Calculated properties

rhombohedral Ag₆TeO₆ [R3̄, No. 148], at 300 K by r2SCAN -> lattice thermal conductivity within one 100 nm grain (a) 1.3 W/(m K), lattice thermal conductivity within one 100 nm grain (b) 1.3 W/(m K), lattice thermal conductivity within one 100 nm grain (c) 0.80 W/(m K)
maricite-type FeNaPO₄, at 300 K by r2SCAN+U -> lattice thermal conductivity within one 100 nm grain (a) 2.0 W/(m K), lattice thermal conductivity within one 100 nm grain (b) 3.8 W/(m K), lattice thermal conductivity within one 100 nm grain (c) 2.8 W/(m K)
monoclinic VLiP₂O₇ [P2₁, No. 4], at 600 K by r2SCAN+U -> lattice thermal conductivity within one 100 nm grain (a) 2.5 W/(m K), lattice thermal conductivity within one 100 nm grain (b) 2.2 W/(m K), lattice thermal conductivity within one 100 nm grain (c) 2.1 W/(m K)
Mg14ZnMnO16 [Pmmm], at 600 K by r2SCAN+U -> lattice thermal conductivity within one 100 nm grain (a) 7.3 W/(m K), lattice thermal conductivity within one 100 nm grain (b) 6.8 W/(m K), lattice thermal conductivity within one 100 nm grain (c) 6.2 W/(m K)
monoclinic Al₃NaRb₂F₁₂ [P2₁/m, No. 11], at 300 K by r2SCAN -> lattice thermal conductivity within one 100 nm grain (a) 1.1 W/(m K), lattice thermal conductivity within one 100 nm grain (b) 1.9 W/(m K), lattice thermal conductivity within one 100 nm grain (c) 1.4 W/(m K)
MnScAlS4 [Imma], at 300 K by r2SCAN -> lattice thermal conductivity within one 100 nm grain (a) 3.1 W/(m K), lattice thermal conductivity within one 100 nm grain (b) 3.7 W/(m K), lattice thermal conductivity within one 100 nm grain (c) 2.9 W/(m K)
FeAlF6 [R-3], at 600 K by r2SCAN+U -> lattice thermal conductivity within one 100 nm grain (a) 3.5 W/(m K), lattice thermal conductivity within one 100 nm grain (b) 3.5 W/(m K), lattice thermal conductivity within one 100 nm grain (c) 4.6 W/(m K)
orthorhombic Zr₃O₃N₂ [Cmcm, No. 63], at 600 K by r2SCAN -> lattice thermal conductivity within one 100 nm grain (a) 5.3 W/(m K), lattice thermal conductivity within one 100 nm grain (b) 3.8 W/(m K), lattice thermal conductivity within one 100 nm grain (c) 5.5 W/(m K)